Calculated properties

Crystal  Symmetry  System  Functional  Result
VTaSi2  Cmmm  on the lattice of HfTaSi2  DFT (PBEsol)  mean Fermi velocity 4.547 10⁵ m/s
Zn5S4Se  R3m  +1% uniaxial strain along [1-100]  DFT (PBEsol)  lattice constant c 46.90 Å; density 4.450 g/cm³; mean distance to the nearest neighbour 2.332 Å; shortest distance from Zn to its first shell of neighbours 2.317 Å; longest distance from Zn to its first shell of neighbours 2.439 Å; mean transverse strain -0.251 %
MgCu2Se2  P-4m2  -0.5% uniaxial strain along [100]  DFT (PBE)  energy relative to the unstrained cell 0.105 meV/atom; uniaxial stress, positive in tension -0.291 GPa
HfSnTe4  P3m1  -  rev-vdW-DF2  calculated band gap 0.0 eV